Simulation summary

NiHfO3 (R-3), on the lattice of NiTiO3
functional: PBE
average nearest-neighbor distance: 1.975 Å
Hf-site bond length averaged over the 6 nearest neighbours: 2.058 Å

trigonal Pb2SnI6 (P3m1), +4.5% biaxial strain parallel to (0001), zero out-of-plane strain
functional: rev-vdW-DF2
average nearest-neighbor distance: 3.277 Å
d_min(Sn–first shell): 3.255 Å
longest center-to-vertex distance in the Sn coordination polyhedron: 3.255 Å

tetragonal LuNi4P2 (P42/mnm), +1.5% biaxial strain parallel to (100), zero out-of-plane strain
functional: PBEsol
average nearest-neighbor distance: 2.346 Å
d_min(Lu–first shell): 2.762 Å
longest center-to-vertex distance in the Lu coordination polyhedron: 3.146 Å

orthorhombic ordered Ga0.5Al0.5As0.5Sb0.5 (Pmm2), fixed GaAlPSb cell
functional: PBEsol
average nearest-neighbor distance: 2.475 Å
As-site bond length averaged over the 4 nearest neighbours: 2.446 Å

hexagonal Cd2InGaO5 (P63/mmc), +1.6% biaxial strain parallel to (10-10), zero out-of-plane strain
functional: PBE
average nearest-neighbor distance: 2.129 Å
d_min(O–first shell): 1.982 Å
longest center-to-vertex distance in the O coordination polyhedron: 2.295 Å

orthorhombic Ru3Co (Pmm2), fixed Ru3Pt cell
functional: PBEsol
average nearest-neighbor distance: 2.647 Å
Co-site bond length averaged over the 12 nearest neighbours: 2.679 Å

rhombohedral Ga2InN3 (R3), +1.6% uniaxial deformation along [0001], cell otherwise fixed
functional: r2SCAN
average nearest-neighbor distance: 1.990 Å
d_min(Ga–first shell): 1.931 Å
longest center-to-vertex distance in the Ga coordination polyhedron: 2.054 Å

NiPS3 (C2/m), +3.6% uniaxial strain along [010], other dimensions held
functional: PBE+D3(BJ)
remark: not the ground state
average nearest-neighbor distance: 2.129 Å
d_min(S–first shell): 2.053 Å
longest center-to-vertex distance in the S coordination polyhedron: 2.062 Å

tetragonal WP (I41md), fixed TaP cell
functional: LDA
average nearest-neighbor distance: 2.507 Å
W-site bond length averaged over the 6 nearest neighbours: 2.507 Å

monoclinic SnPbSi (Cm), fixed SnGeSi cell
functional: PBEsol
average nearest-neighbor distance: 2.388 Å
Pb-site bond length averaged over the 4 nearest neighbours: 2.645 Å

KCuTiN2 (P-4m2), on the lattice of RbCuTiN2
functional: PBEsol
average nearest-neighbor distance: 2.190 Å
K-site bond length averaged over the 10 nearest neighbours: 3.220 Å

Hg2PBr (R3m), on the lattice of Hg2PI
functional: PBE+D3(BJ)
average nearest-neighbor distance: 2.599 Å
Br-site bond length averaged over the 4 nearest neighbours: 3.082 Å

hexagonal ordered Sn0.25Ge0.75 (P-6m2), +2% biaxial strain parallel to (0001), zero out-of-plane strain
functional: r2SCAN
average nearest-neighbor distance: 2.519 Å
d_min(Sn–first shell): 2.629 Å
longest center-to-vertex distance in the Sn coordination polyhedron: 2.863 Å

hexagonal PrRu3B2 (P6/mmm), -3% biaxial strain parallel to (0001), zero out-of-plane strain
functional: PBEsol
average nearest-neighbor distance: 2.266 Å
d_min(Ru–first shell): 2.129 Å
longest center-to-vertex distance in the Ru coordination polyhedron: 2.129 Å

CuHfTiBi3 (Pmm2), on the lattice of CuHfTiSb3
functional: PBEsol
average nearest-neighbor distance: 2.801 Å
d_avg (Bi site to first-shell neighbours): 2.829 Å

monoclinic LuYTa2O8 (C2), fixed ScYTa2O8 cell
functional: PBE
average nearest-neighbor distance: 1.959 Å
Lu-site bond length averaged over the 8 nearest neighbours: 2.317 Å

MgZnO2 (R3m), +3% biaxial strain in the (0001) plane, other dimensions held
functional: PBE
average nearest-neighbor distance: 2.022 Å
d_min(Zn–first shell): 2.024 Å
longest center-to-vertex distance in the Zn coordination polyhedron: 2.055 Å

Ag5CdSn2 (Pmm2), +2% uniaxial strain along [100], other dimensions held
functional: PBEsol
average nearest-neighbor distance: 2.941 Å
d_min(Cd–first shell): 2.917 Å
longest center-to-vertex distance in the Cd coordination polyhedron: 3.146 Å

monoclinic ScBAs2 (Cm), +3% biaxial strain parallel to (001), zero out-of-plane strain
functional: PBE
average nearest-neighbor distance: 2.265 Å
d_min(Sc–first shell): 2.598 Å
longest center-to-vertex distance in the Sc coordination polyhedron: 3.550 Å

tetragonal NaAgCl2 (P4/mmm), +2.4% biaxial strain parallel to (110), zero out-of-plane strain
functional: PBEsol
average nearest-neighbor distance: 2.752 Å
d_min(Na–first shell): 2.752 Å
longest center-to-vertex distance in the Na coordination polyhedron: 2.818 Å

TaP (P-6m2), +2.4% biaxial strain in the (0001) plane, other dimensions held
functional: PBE
average nearest-neighbor distance: 2.576 Å
d_min(P–first shell): 2.576 Å
longest center-to-vertex distance in the P coordination polyhedron: 2.576 Å

Sb2Se2Te, sheet, +3% biaxial strain in its plane
functional: PBE
average nearest-neighbor distance: 2.955 Å
z_max − z_min of the atomic positions: 6.786 Å
d_min(Te–first shell): 3.012 Å
longest center-to-vertex distance in the Te coordination polyhedron: 3.012 Å

cubic FePtPd2 (F-43m), fixed FePtNi2 cell
functional: PBEsol
average nearest-neighbor distance: 2.479 Å
Pd-site bond length averaged over the 8 nearest neighbours: 2.479 Å

trigonal ordered WS1.25Te0.75 (P3m1), +2% uniaxial deformation along [1-100], cell otherwise fixed
functional: PBE+D3(BJ)
average nearest-neighbor distance: 2.522 Å
d_min(S–first shell): 2.420 Å
longest center-to-vertex distance in the S coordination polyhedron: 2.454 Å